DFT results

* m-ZrO2 (001) slab in vacuum (P21/c, 6 cation layers), bare 2×1 supercell of 54 Å² with 1 Y substituting for Zr and 1 interstitial H, dopants in the surface cation layer: r2SCAN on r2SCAN+rVV10 geometries (remark: the same calculation in r2SCAN+rVV10 missed its lab check) segregation energy from the film's middle (negative if favorable) -1.411 eV per Y